We ran GFN1-xTB (tight binding) on SnSi3 (P3m1) (at 3 GPa) and found that its volume is 23.3 Å³/atom. When barium antimonate (BaSb2O6) (P-31m) is calculated with PBE0@PBE, the theoretical smallest direct gap is 5.510 eV. When NiPt3Ge2Si2 (Pm) is calculated with vdW-DF-cx, the density of states within about 0.2 eV of the Fermi level is 0.293 states/eV per atom. We ran HSE06@PBE on BaSrZrSnO6 (F-43m) and found that its theoretical band gap is 6.17 eV.